Within r²SCAN+rVV10, MgCdSe2 [I-42d, #122] is found to have a vibrational Helmholtz free energy at 50 K of 28 meV per atom, a vibrational Helmholtz free energy at 100 K of 23 meV per atom, a vibrational Helmholtz free energy at 200 K of 0.0 meV per atom, a vibrational Helmholtz free energy at 298 K of -34 meV per atom, a vibrational Helmholtz free energy at 600 K of -181 meV per atom and a vibrational Helmholtz free energy at 1000 K of -434 meV per atom.

Within DFT-r2SCAN, Cs3AlO3 [P2_1/c, #14] is found to have a vibrational Helmholtz free energy at 50 K of 45 meV per atom, a vibrational Helmholtz free energy at 100 K of 38 meV per atom, a vibrational Helmholtz free energy at 200 K of 16 meV per atom, a vibrational Helmholtz free energy at 298 K of -16 meV per atom, a vibrational Helmholtz free energy at 600 K of -152 meV per atom and a vibrational Helmholtz free energy at 1000 K of -390 meV per atom.

Mg3HgO4 [Cmmm] was studied in DFT-r2SCAN, where its vibrational Helmholtz free energy at 50 K equals 57 meV per atom, its vibrational Helmholtz free energy at 100 K equals 55 meV per atom, its vibrational Helmholtz free energy at 200 K equals 46 meV per atom, its vibrational Helmholtz free energy at 298 K equals 28 meV per atom, its vibrational Helmholtz free energy at 600 K equals -64 meV per atom and its vibrational Helmholtz free energy at 1000 K equals -244 meV per atom.

Within DFT-r2SCAN, LaMnSbO [P4/nmm, #129] is found to have a vibrational Helmholtz free energy at 50 K of 34 meV per atom, a vibrational Helmholtz free energy at 100 K of 30 meV per atom, a vibrational Helmholtz free energy at 200 K of 11 meV per atom, a vibrational Helmholtz free energy at 298 K of -19 meV per atom, a vibrational Helmholtz free energy at 600 K of -152 meV per atom and a vibrational Helmholtz free energy at 1000 K of -387 meV per atom.

Within DFT-r2SCAN, Sr3Ge2B6O16 [P-1] is found to have a vibrational Helmholtz free energy at 50 K of 101 meV per atom, a vibrational Helmholtz free energy at 100 K of 100 meV per atom, a vibrational Helmholtz free energy at 200 K of 93 meV per atom, a vibrational Helmholtz free energy at 298 K of 81 meV per atom, a vibrational Helmholtz free energy at 600 K of 14 meV per atom and a vibrational Helmholtz free energy at 1000 K of -125 meV per atom.

Within DFT-r2SCAN, EuDy2S4 [Pnma, #62] is found to have a vibrational Helmholtz free energy at 50 K of 31 meV per atom, a vibrational Helmholtz free energy at 100 K of 27 meV per atom, a vibrational Helmholtz free energy at 200 K of 7 meV per atom, a vibrational Helmholtz free energy at 298 K of -23 meV per atom, a vibrational Helmholtz free energy at 600 K of -160 meV per atom and a vibrational Helmholtz free energy at 1000 K of -400 meV per atom.

Within DFT-r2SCAN, filled skutterudite LaFe4P12 is found to have a vibrational Helmholtz free energy at 50 K of 56 meV per atom, a vibrational Helmholtz free energy at 100 K of 55 meV per atom, a vibrational Helmholtz free energy at 200 K of 47 meV per atom, a vibrational Helmholtz free energy at 298 K of 31 meV per atom, a vibrational Helmholtz free energy at 600 K of -57 meV per atom and a vibrational Helmholtz free energy at 1000 K of -231 meV per atom.

Within r²SCAN+rVV10, Sr2AuBi [Fm-3m] is found to have a vibrational Helmholtz free energy at 50 K of 11 meV per atom, a vibrational Helmholtz free energy at 100 K of 0.0 meV per atom, a vibrational Helmholtz free energy at 200 K of -38 meV per atom, a vibrational Helmholtz free energy at 298 K of -88 meV per atom, a vibrational Helmholtz free energy at 600 K of -286 meV per atom and a vibrational Helmholtz free energy at 1000 K of -609 meV per atom.

wurtz-kesterite Ag2FeSiS4 was studied in DFT-r2SCAN, where its vibrational Helmholtz free energy at 50 K equals 39 meV per atom, its vibrational Helmholtz free energy at 100 K equals 34 meV per atom, its vibrational Helmholtz free energy at 200 K equals 15 meV per atom, its vibrational Helmholtz free energy at 298 K equals -15 meV per atom, its vibrational Helmholtz free energy at 600 K equals -145 meV per atom and its vibrational Helmholtz free energy at 1000 K equals -377 meV per atom.

Mg4VO5 [I4/m, #87] was studied in r²SCAN+U, where its vibrational Helmholtz free energy at 50 K equals 72 meV per atom, its vibrational Helmholtz free energy at 100 K equals 72 meV per atom, its vibrational Helmholtz free energy at 200 K equals 67 meV per atom, its vibrational Helmholtz free energy at 298 K equals 56 meV per atom, its vibrational Helmholtz free energy at 600 K equals -13 meV per atom and its vibrational Helmholtz free energy at 1000 K equals -161 meV per atom.

MgAs4 [P4_12_12, #92] was studied in DFT-r2SCAN, where its vibrational Helmholtz free energy at 50 K equals 32 meV per atom, its vibrational Helmholtz free energy at 100 K equals 28 meV per atom, its vibrational Helmholtz free energy at 200 K equals 10 meV per atom, its vibrational Helmholtz free energy at 298 K equals -20 meV per atom, its vibrational Helmholtz free energy at 600 K equals -153 meV per atom and its vibrational Helmholtz free energy at 1000 K equals -388 meV per atom.

Within DFT-r2SCAN, Na5ReO6 [C2/m, #12] is found to have a vibrational Helmholtz free energy at 50 K of 61 meV per atom, a vibrational Helmholtz free energy at 100 K of 59 meV per atom, a vibrational Helmholtz free energy at 200 K of 50 meV per atom, a vibrational Helmholtz free energy at 298 K of 33 meV per atom, a vibrational Helmholtz free energy at 600 K of -58 meV per atom and a vibrational Helmholtz free energy at 1000 K of -234 meV per atom.

Within DFT-r2SCAN, Hf5Si4 [P4_12_12, #92] is found to have a vibrational Helmholtz free energy at 50 K of 39 meV per atom, a vibrational Helmholtz free energy at 100 K of 36 meV per atom, a vibrational Helmholtz free energy at 200 K of 20 meV per atom, a vibrational Helmholtz free energy at 298 K of -5 meV per atom, a vibrational Helmholtz free energy at 600 K of -126 meV per atom and a vibrational Helmholtz free energy at 1000 K of -344 meV per atom.

Ca4O3F2 [C2/m, #12] was studied in DFT-r2SCAN, where its vibrational Helmholtz free energy at 50 K equals 53 meV per atom, its vibrational Helmholtz free energy at 100 K equals 51 meV per atom, its vibrational Helmholtz free energy at 200 K equals 42 meV per atom, its vibrational Helmholtz free energy at 298 K equals 25 meV per atom, its vibrational Helmholtz free energy at 600 K equals -68 meV per atom and its vibrational Helmholtz free energy at 1000 K equals -250 meV per atom.

Within DFT-r2SCAN, Sr2HfO4 [P4_2/ncm, #138] is found to have a vibrational Helmholtz free energy at 50 K of 51 meV per atom, a vibrational Helmholtz free energy at 100 K of 48 meV per atom, a vibrational Helmholtz free energy at 200 K of 35 meV per atom, a vibrational Helmholtz free energy at 298 K of 13 meV per atom, a vibrational Helmholtz free energy at 600 K of -95 meV per atom and a vibrational Helmholtz free energy at 1000 K of -294 meV per atom.

Within r²SCAN+rVV10, Fr2AgCmCl6 [Fm-3m, #225] is found to have a vibrational Helmholtz free energy at 50 K of 17 meV per atom, a vibrational Helmholtz free energy at 100 K of 7 meV per atom, a vibrational Helmholtz free energy at 200 K of -26 meV per atom, a vibrational Helmholtz free energy at 298 K of -71 meV per atom, a vibrational Helmholtz free energy at 600 K of -253 meV per atom and a vibrational Helmholtz free energy at 1000 K of -555 meV per atom.

Within r²SCAN+rVV10, Cs4HF3 [Pm-3m, #221] is found to have a vibrational Helmholtz free energy at 50 K of 29 meV per atom, a vibrational Helmholtz free energy at 100 K of 21 meV per atom, a vibrational Helmholtz free energy at 200 K of -7 meV per atom, a vibrational Helmholtz free energy at 298 K of -47 meV per atom, a vibrational Helmholtz free energy at 600 K of -209 meV per atom and a vibrational Helmholtz free energy at 1000 K of -483 meV per atom.

Within DFT-r2SCAN, InAsF6 [R-3, #148] is found to have a vibrational Helmholtz free energy at 50 K of 54 meV per atom, a vibrational Helmholtz free energy at 100 K of 48 meV per atom, a vibrational Helmholtz free energy at 200 K of 29 meV per atom, a vibrational Helmholtz free energy at 298 K of 2 meV per atom, a vibrational Helmholtz free energy at 600 K of -120 meV per atom and a vibrational Helmholtz free energy at 1000 K of -337 meV per atom.

Within DFT-r2SCAN, MoSi2-type Zr2Pd is found to have a vibrational Helmholtz free energy at 50 K of 24 meV per atom, a vibrational Helmholtz free energy at 100 K of 19 meV per atom, a vibrational Helmholtz free energy at 200 K of -5 meV per atom, a vibrational Helmholtz free energy at 298 K of -40 meV per atom, a vibrational Helmholtz free energy at 600 K of -192 meV per atom and a vibrational Helmholtz free energy at 1000 K of -453 meV per atom.

Within DFT-r2SCAN, Y3MnAu5 [R-3] is found to have a vibrational Helmholtz free energy at 50 K of 17 meV per atom, a vibrational Helmholtz free energy at 100 K of 9 meV per atom, a vibrational Helmholtz free energy at 200 K of -22 meV per atom, a vibrational Helmholtz free energy at 298 K of -65 meV per atom, a vibrational Helmholtz free energy at 600 K of -241 meV per atom and a vibrational Helmholtz free energy at 1000 K of -534 meV per atom.

Sr2N [R-3m, #166] was studied in r²SCAN+rVV10, where its vibrational Helmholtz free energy at 50 K equals 34 meV per atom, its vibrational Helmholtz free energy at 100 K equals 30 meV per atom, its vibrational Helmholtz free energy at 200 K equals 11 meV per atom, its vibrational Helmholtz free energy at 298 K equals -19 meV per atom, its vibrational Helmholtz free energy at 600 K equals -151 meV per atom and its vibrational Helmholtz free energy at 1000 K equals -386 meV per atom.

Within DFT-r2SCAN, LiCa4B3N6 [Im-3m, #229] is found to have a vibrational Helmholtz free energy at 50 K of 87 meV per atom, a vibrational Helmholtz free energy at 100 K of 86 meV per atom, a vibrational Helmholtz free energy at 200 K of 78 meV per atom, a vibrational Helmholtz free energy at 298 K of 63 meV per atom, a vibrational Helmholtz free energy at 600 K of -17 meV per atom and a vibrational Helmholtz free energy at 1000 K of -175 meV per atom.

Within DFT-r2SCAN, SrZn2 [Imma, #74] is found to have a vibrational Helmholtz free energy at 50 K of 18 meV per atom, a vibrational Helmholtz free energy at 100 K of 12 meV per atom, a vibrational Helmholtz free energy at 200 K of -17 meV per atom, a vibrational Helmholtz free energy at 298 K of -56 meV per atom, a vibrational Helmholtz free energy at 600 K of -223 meV per atom and a vibrational Helmholtz free energy at 1000 K of -505 meV per atom.

CaLa2SnO6 [R-3, #148] was studied in DFT-r2SCAN, where its vibrational Helmholtz free energy at 50 K equals 55 meV per atom, its vibrational Helmholtz free energy at 100 K equals 52 meV per atom, its vibrational Helmholtz free energy at 200 K equals 40 meV per atom, its vibrational Helmholtz free energy at 298 K equals 19 meV per atom, its vibrational Helmholtz free energy at 600 K equals -82 meV per atom and its vibrational Helmholtz free energy at 1000 K equals -274 meV per atom.

Within DFT-r2SCAN, CaC4O4 [I4_1/amd, #141] is found to have a vibrational Helmholtz free energy at 50 K of 113 meV per atom, a vibrational Helmholtz free energy at 100 K of 111 meV per atom, a vibrational Helmholtz free energy at 200 K of 100 meV per atom, a vibrational Helmholtz free energy at 298 K of 83 meV per atom, a vibrational Helmholtz free energy at 600 K of 1 meV per atom and a vibrational Helmholtz free energy at 1000 K of -156 meV per atom.

Within DFT-r2SCAN, NaTlO2 [R-3m, #166] is found to have a vibrational Helmholtz free energy at 50 K of 45 meV per atom, a vibrational Helmholtz free energy at 100 K of 43 meV per atom, a vibrational Helmholtz free energy at 200 K of 29 meV per atom, a vibrational Helmholtz free energy at 298 K of 6 meV per atom, a vibrational Helmholtz free energy at 600 K of -104 meV per atom and a vibrational Helmholtz free energy at 1000 K of -309 meV per atom.

CsPdAlF6 [Pnma, #62] was studied in DFT-r2SCAN, where its vibrational Helmholtz free energy at 50 K equals 51 meV per atom, its vibrational Helmholtz free energy at 100 K equals 48 meV per atom, its vibrational Helmholtz free energy at 200 K equals 32 meV per atom, its vibrational Helmholtz free energy at 298 K equals 8 meV per atom, its vibrational Helmholtz free energy at 600 K equals -103 meV per atom and its vibrational Helmholtz free energy at 1000 K equals -309 meV per atom.

Within DFT-r2SCAN, KClO3 phase II [R3m] is found to have a vibrational Helmholtz free energy at 50 K of 67 meV per atom, a vibrational Helmholtz free energy at 100 K of 63 meV per atom, a vibrational Helmholtz free energy at 200 K of 47 meV per atom, a vibrational Helmholtz free energy at 298 K of 23 meV per atom, a vibrational Helmholtz free energy at 600 K of -87 meV per atom and a vibrational Helmholtz free energy at 1000 K of -286 meV per atom.

Na3RuH7 [P4_2/mnm, #136] was studied in DFT-r2SCAN, where its vibrational Helmholtz free energy at 50 K equals 137 meV per atom, its vibrational Helmholtz free energy at 100 K equals 135 meV per atom, its vibrational Helmholtz free energy at 200 K equals 127 meV per atom, its vibrational Helmholtz free energy at 298 K equals 113 meV per atom, its vibrational Helmholtz free energy at 600 K equals 45 meV per atom and its vibrational Helmholtz free energy at 1000 K equals -89 meV per atom.

ScNb3(PO4)6 [R3, #146] was studied in DFT-r2SCAN, where its vibrational Helmholtz free energy at 50 K equals 94 meV per atom, its vibrational Helmholtz free energy at 100 K equals 92 meV per atom, its vibrational Helmholtz free energy at 200 K equals 85 meV per atom, its vibrational Helmholtz free energy at 298 K equals 71 meV per atom, its vibrational Helmholtz free energy at 600 K equals -1 meV per atom and its vibrational Helmholtz free energy at 1000 K equals -148 meV per atom.

Within DFT-r2SCAN, Ga2Se2S [Cc, #9] is found to have a vibrational Helmholtz free energy at 50 K of 33 meV per atom, a vibrational Helmholtz free energy at 100 K of 29 meV per atom, a vibrational Helmholtz free energy at 200 K of 9 meV per atom, a vibrational Helmholtz free energy at 298 K of -21 meV per atom, a vibrational Helmholtz free energy at 600 K of -156 meV per atom and a vibrational Helmholtz free energy at 1000 K of -394 meV per atom.

Within DFT-r2SCAN, Ba3MgRh2O9 [P63/mmc] is found to have a vibrational Helmholtz free energy at 50 K of 56 meV per atom, a vibrational Helmholtz free energy at 100 K of 54 meV per atom, a vibrational Helmholtz free energy at 200 K of 42 meV per atom, a vibrational Helmholtz free energy at 298 K of 22 meV per atom, a vibrational Helmholtz free energy at 600 K of -77 meV per atom and a vibrational Helmholtz free energy at 1000 K of -265 meV per atom.